hybrid DFT (HSE06) predicts that trigonal Al2Cs2O7Sb2 in P-3m1 has a calculated E_g of 4.69 eV.

DFT (r2SCAN) gives monoclinic CrO4SiSr in C2/c a calculated E_g of 2.67 eV.

hybrid DFT (HSE06) predicts that monoclinic AuI4Li in P21/c has a calculated E_g of 1.12 eV.

hybrid DFT (HSE06) gives monoclinic Al3PS3 in Cm a calculated E_g of 2.39 eV.

hybrid DFT (HSE06) gives monoclinic CoLiO2 in C2/m a calculated E_g of 3.17 eV.

r2SCAN+D4 gives monoclinic CCl2NP in P21 a calculated E_g of 3.94 eV.

DFT (r2SCAN) gives hexagonal CoHf6Sn2 in P-62m a calculated E_g of 0.00 eV.

r2SCAN+U gives orthorhombic BrClCo in Pmn21 a calculated E_g of 2.53 eV.